Compound, System, Theory, Remark, "Core-level C 1s binding-energy shift (relative to C bonded to 2 H, C and Ga in gaseous GaEt3) [eV]", "Initial-state part of the C 1s shift (relative to C bonded to 2 H, C and Ga in gaseous GaEt3) [eV]", "Final-state (screening) part of the C 1s shift (relative to C bonded to 2 H, C and Ga in gaseous GaEt3) [eV]"
"dried amorphous SiO₂ substrate with exposed, strained silicon sites and 1.4 × 10¹⁴ free OH groups per cm²", "C atom (in C4H10Ga; bonded to 2 H, C and Ga; one of 2 alike) of reacted GaEt3 (split into C4H10Ga (on O) and C2H5 (on Si)), adsorbed at an areal density of 0.69/nm²", r2SCAN ΔSCF on r2SCAN+rVV10 geometries, "not checked against measurements; one small patch, and a learned potential made the glass; the surface is metastable, as it has a lower form; other products may be lower", 0.07, 0.78, -0.71